Calculated properties

Q: What does r2SCAN+rVV10 give for HfSiO₄(100) with a Cd(0001) overlayer (remark: this method failed a lab check: a work of adhesion's change between two substrates)?
A: The work of separation (WoS) is 0.48 J/m², the Wad (capped at 2γ_metal) is 0.48 J/m² and the θc is 87 deg.

Task: estimate the r2SCAN+rVV10 result for Fm-3m Rh(100) on R-3m Ba2NF(10-14) (remark: this method failed a lab check: work of separation).
Answer: work of interfacial separation 2.01 J/m²

Task: estimate the r2SCAN+rVV10 result for tetragonal zirconia-type HfO₂(101) with a Fe(110) overlayer (remark: this method failed a lab check: a work of adhesion's change between two substrates).
Answer: work of separation (WoS) 1.66 J/m², Wad (capped at 2γ_metal) 1.66 J/m² and θc 115 deg

Q: What does r2SCAN+rVV10 give for the WSi₂(001) (I4/mmm)/NiSi₂(111) (Fm3̄m) interface?
A: The work of interfacial separation is 2.75 J/m², the minimum atom–atom distance between film and substrate is 2.27 Å and the CPD is -0.04 eV.

Task: estimate the r2SCAN+rVV10 result for the Li(110) (Im3̄m)/CrN(100) (Fm3̄m) interface (remark: this method failed a lab check: work of separation).
Answer: work of interfacial separation 2.15 J/m²

Task: estimate the r2SCAN+rVV10 result for the PtP₂(100) (Pa3̄)/ZrO₂(001) (P4₂/nmc) interface.
Answer: work of interfacial separation 1.17 J/m², minimum atom–atom distance between film and substrate 1.64 Å and interface dipole barrier 0.88 eV

Task: estimate the r2SCAN+rVV10 result for P-6m2 InSe(0001) on F-43m CdS(111)A.
Answer: work of interfacial separation 0.37 J/m², minimum atom–atom distance between film and substrate 3.03 Å and interface dipole barrier -0.38 eV

Task: estimate the r2SCAN+rVV10 result for GaN(112̄0) with a Cr(110) overlayer (remark: this method failed its lab check).
Answer: work of separation (WoS) 2.75 J/m², Wad (capped at 2γ_metal) 2.75 J/m² and θc 97 deg

Q: What does r2SCAN+rVV10 give for the CdTe(111)B (F4̄3m)/BaO₂H₂(101̄) (P2₁/c) interface?
A: The work of interfacial separation is 0.58 J/m², the minimum atom–atom distance between film and substrate is 2.10 Å and the interface dipole barrier is 1.11 eV.

Q: What does r2SCAN+rVV10 give for the Cu₃Au(110) (Pm3̄m)/YCu₅(101̄0) (P6/mmm) interface?
A: The work of interfacial separation is 3.13 J/m², the minimum atom–atom distance between film and substrate is 2.39 Å and the CPD is 1.37 eV.

Q: What does r2SCAN+rVV10 give for the IrO₂(100) (P4₂/mnm)/NbRuSb(110) (F4̄3m) interface (remark: this method failed a lab check: work of separation)?
A: The work of interfacial separation is 3.48 J/m².

Q: What does r2SCAN+rVV10 give for Os(0001) on N-ended Ta2N(0001) (ε-Fe2N structure)?
A: The work of separation (WoS) is 2.95 J/m², the Wad (capped at 2γ_metal) is 2.95 J/m², the θc is 101 deg and the metal–substrate distance is 1.35 Å.

Task: estimate the r2SCAN+rVV10 result for the CuScS₂(112̄0) (P3m1)/LaCuOS(001) (P4/nmm) interface.
Answer: work of interfacial separation 1.13 J/m², minimum atom–atom distance between film and substrate 2.22 Å and interface dipole barrier 0.28 eV

Q: What does r2SCAN+rVV10 give for the Y₄C₅(100) (Pbam)/ZrO₂(111) (Fm3̄m) interface (remark: this method failed a lab check: work of separation)?
A: The work of interfacial separation is 1.20 J/m².

Task: estimate the r2SCAN+rVV10 result for Pbam Y4C5(010) on C2/c Y2GeO5(20-1) (remark: this method failed a lab check: work of separation).
Answer: work of interfacial separation 1.70 J/m²

Q: What does r2SCAN+rVV10 give for the SnTe(110) (Fm3̄m)/CdZnTe₂(100) (P4̄m2) [zincblende (110)] interface?
A: The work of interfacial separation is 0.61 J/m², the minimum atom–atom distance between film and substrate is 2.89 Å and the interface dipole barrier is -0.05 eV.

Task: estimate the r2SCAN+rVV10 result for NaCl(110) with a Mo(110) overlayer (remark: this method failed a lab check: a work of adhesion's change between two substrates).
Answer: work of separation (WoS) 0.65 J/m², Wad (capped at 2γ_metal) 0.65 J/m² and θc 144 deg

Q: What does r2SCAN+rVV10 give for the LaZn(111) (Pm3̄m)/KPrTe₂(0001) (R3̄m) interface (remark: this method failed a lab check: work of separation)?
A: The work of interfacial separation is 0.76 J/m².

Q: What does r2SCAN+rVV10 give for the SnO₂(110) (P4₂/mnm)/CdSe(101̄0) (P6₃mc) interface?
A: The work of interfacial separation is 1.10 J/m², the minimum atom–atom distance between film and substrate is 2.18 Å and the interface dipole barrier is 0.78 eV.

Q: What does r2SCAN+rVV10 give for the Pd(100) (Fm3̄m)/MgO(100) (Fm3̄m) interface (remark: this method failed a lab check: work of separation)?
A: The work of interfacial separation is 1.09 J/m².

Q: What does r2SCAN+rVV10 give for the GaS(0001) (P6₃/mmc)/RbTbS₂(0001) (R3̄m) interface?
A: The work of interfacial separation is 0.19 J/m², the minimum atom–atom distance between film and substrate is 3.38 Å and the interface dipole barrier is 2.03 eV.

Q: What does r2SCAN+rVV10 give for the CaS(100) (Fm3̄m)/Rb₂SnCl₆(110) (Fm3̄m) interface?
A: The work of interfacial separation is 0.15 J/m², the minimum atom–atom distance between film and substrate is 3.10 Å and the interface dipole barrier is 0.16 eV.

Task: estimate the r2SCAN+rVV10 result for LiCl(001) with an Al(001) overlayer (remark: this method failed a lab check: a work of adhesion's change between two substrates).
Answer: work of separation (WoS) 0.23 J/m², Wad (capped at 2γ_metal) 0.23 J/m² and θc 144 deg

Task: estimate the r2SCAN+rVV10 result for Fm-3m Pt(111) on P63/mmc BN(0001) (remark: this method failed a lab check: work of separation).
Answer: work of interfacial separation 0.59 J/m²